Calculated properties

Formula  Theory  Polycrystalline Poisson's ratio ν (Hill average)  Polycrystalline longitudinal sound velocity [km/s]  S-wave velocity of the polycrystalline material [km/s]  Elastic Debye temperature θ_D [K]
B1 BaTe  DFT-PBEsol  0.266  3.270  1.846  175.9